{"compound": "ZnTe", "system": "Al migration by the interstitial mechanism, zinc-blende, charge +1", "method": "RPA+ on r2SCAN's orbitals", "remark": "this method missed its lab check", "3D migration barrier [eV]": 1.00}
{"compound": "BeO", "space_group": "P63mc", "system": "Ni migration by the interstitial mechanism, wurtzite, charge +2, unpaired electrons: 2", "method": "DFT-HSE06", "ΔEm for migration in the (0 0 1) plane [eV]": 1.27}